Computed values

Stillinger-Weber (force field) run on CdZn4S5 (space group R3m) finished: shear modulus (Hill average) = 29.28 GPa, Young's modulus (Hill average) = 78.24 GPa, elastic constant C11 = 121.8 GPa, elastic constant C12 = 56.10 GPa, elastic constant C13 = 58.26 GPa, elastic constant C33 = 126.6 GPa
MACE-MPA-0+D3(BJ) (machine-learned potential) run on alpha-vanadium(V) oxide, -1.5% biaxial strain in the (100) plane finished: energy relative to the unstrained cell = 2.195 meV/atom, mean in-plane stress, positive in tension = -1.878 GPa
DFT (PBEsol) run on AgAlSeTe (space group Cc) finished: volume = 26.8 Å³ per atom
r2SCAN-L run on Na2ZnSiS2Se2 (space group Fmm2) finished: mean electron mass = 0.25 electron masses
hybrid DFT (HSE06) run on InGa3Al2P6 (space group C222) finished: computed smallest direct gap = 2.360 eV
hybrid DFT (HSE06) run on BaCuZn3 (space group I4mm), on the lattice of BaPtZn3 finished: computed band gap = 0.00 eV
DFT (r2SCAN) run on HfVF6 (space group Fm-3m), on the lattice of HfNbF6 (remark: without LO-TO splitting) finished: top optical phonon = 603 cm⁻¹
DFT (PBEsol) run on Ba2Y2Zn3Ag5 (space group P1) finished: density of states within about 0.4 eV of the Fermi level = 0.668 states/eV per atom, shear modulus (Hill average) = 16.05 GPa, Young's modulus (Hill average) = 43.27 GPa, highest zone-centre vibration of the computed cell = 169.3 cm⁻¹, energy of mixing from BaYZn4 and BaYAg4 in the Immm structure = -17.01 meV/atom, Poisson's ratio (Hill average) = 0.348
MACE-MPA-0 (machine-learned potential) run on Li7O2Cl3 (space group I4/mmm) finished: volume = 13.1 Å³ per atom
HSEsol run on CsTaAs2 (space group I-42d) finished: computed smallest direct gap = 0.575 eV
SevenNet-0 (machine-learned potential) run on Ba2TaO4 (space group I4/mmm), at 2 GPa (remark: without LO-TO splitting) finished: top optical phonon = 476 cm⁻¹
hybrid DFT (HSE06) run on Ti3Ir2NiAl3 (space group P-62m) finished: elastic constant C33 = 307.7 GPa, elastic constant C44 = 117.4 GPa, Poisson's ratio (Hill average) = 0.266, longitudinal speed of sound in a polycrystal = 6.253 km/s, transverse speed of sound in a polycrystal = 3.533 km/s, elastic Debye temperature = 478.8 K
DFT (PBEsol) run on Zr2PdP3 (space group P-4m2) finished: bulk modulus = 149 GPa
DFT (LDA) run on Na2MgHgF6 (space group R3) finished: mean electronic relative permittivity = 2.359, long-wavelength refractive index (mean over directions) = 1.536, birefringence (extraordinary less ordinary index) = -0.005, lowest optical phonon at the zone centre (negative if imaginary) = 108.9 cm⁻¹
WC run on ZnHgSn2O6 (space group R3) finished: computed band gap = 0.38 eV
hybrid DFT (HSE06) run on chalcopyrite copper gallium telluride (space group I-42d) finished: computed band gap = 1.33 eV [measured: band gap = 1.23 eV (chalcopyrite)]